## Rb<sub>3</sub>TlLa<sub>2</sub>In<sub>2</sub>O<sub>8</sub> (space group C2/m, monoclinic)
r2SCAN results
formation energy per atom: -2.2 eV/atom

## HfTiZrNi<sub>4</sub>Si<sub>4</sub> (space group Imm2, orthorhombic)
vdW-DF-cx results
remark: doubtful: it includes the strain energy of another functional's geometry
formation energy per atom: -0.9 eV/atom

## Ag<sub>2</sub>Al<sub>2</sub>S<sub>3</sub>Te (space group C2, monoclinic)
r2SCAN results
formation energy per atom: -0.8 eV/atom

## Ta5Rh4Pt (space group P4/mmm)
vdW-DF3-opt1 results
remark: doubtful: it includes the strain energy of another functional's geometry
formation energy per atom: -0.5 eV/atom

## NiAgCu<sub>2</sub> (space group R3m, rhombohedral)
LDA results
remark: doubtful: it includes the strain energy of another functional's geometry
formation energy per atom: 0.2 eV/atom

## YTi<sub>2</sub>Ga<sub>2</sub> (space group I4/mmm, tetragonal)
LDA results
remark: doubtful: it includes the strain energy of another functional's geometry
formation energy per atom: -0.5 eV/atom

## TiTaNb<sub>2</sub>C<sub>3</sub> (space group R3m, rhombohedral)
PET-OMat-S (machine-learned potential) results
formation energy per atom: -0.6 eV/atom

## Ti<sub>3</sub>PN (space group Cmcm, orthorhombic)
LDA results
remark: doubtful: it includes the strain energy of another functional's geometry
formation energy per atom: -1.7 eV/atom

## SrYAuS<sub>3</sub> (space group P2<sub>1</sub>/m, monoclinic)
SOGGA11 results
formation energy per atom: -1.5 eV/atom

## LiMg<sub>2</sub>InSe<sub>4</sub> (space group Ama2, orthorhombic)
r2SCAN results
formation energy per atom: -1.2 eV/atom

## Ag2In3Sn3 (space group C222)
HSE06 results
formation energy per atom: 0.1 eV/atom

## Na<sub>4</sub>NiPtSe<sub>4</sub> (space group Cm, monoclinic)
MACE-MPA-0 (machine-learned potential) results
formation energy per atom: -0.8 eV/atom

## Sn2PbMg2Se2Te3 (space group Immm)
PET-MAD-S 1.6 (machine-learned potential) results
formation energy per atom: -0.7 eV/atom

## Cs4Ag2PAs (space group Amm2)
r2SCAN results
formation energy per atom: -0.5 eV/atom

## PbBi<sub>2</sub>Po<sub>4</sub> (space group R-3m, rhombohedral)
HSE06 results
remark: doubtful: it includes the strain energy of another functional's geometry
formation energy per atom: -0.2 eV/atom

## Sc3Pd2 (space group P4/mmm)
vdW-DF3-opt2 results
remark: doubtful: it includes the strain energy of another functional's geometry
formation energy per atom: -0.7 eV/atom